| Compound | Symmetry | Method | Shear modulus [GPa] | Young's modulus [GPa] |
|---|---|---|---|---|
| Hf3TaC4 | #12 | r2SCAN meta-GGA | 215 | 510 |